DFT results

ωB97X-D3(BJ) predicts that the gas-phase reaction MoF6 + Si(NH2)(OSiH3)3 → Mo(NH2)F5 + SiF(OSiH3)3 (second reactant: a molecular model of an amino group on oxide; surface modeled: silicon oxynitride) has a reaction entropy at 298 K and 1 bar of 4.4 J/(mol K) and a zero-point contribution to the reaction enthalpy of 3.5 kJ/mol.